Simulation summary

## low-density a-InGaZnO4 (ρ = 5.53 g/cm³), O atom (bonded to 1 In, 1 Ga and 1 Zn; to 1 In and 2 Ga without the defect; 2.25 Å from the defect) at an O vacancy (charge +2; the missing O was bonded to 1 Ga and 2 Zn; nearest metals Zn at 2.3 Å, Ga at 2.3 Å, Ga at 3.0 Å, Zn at 3.2 Å and Ga at 3.8 Å)
DFT (r2SCAN) results
remark: such values missed their lab check; a learned potential made the glass; includes a lasting rearrangement of the glass
NQCC C_Q for ¹⁷O: 5.44 MHz
quadrupolar asymmetry parameter ηQ: 0.27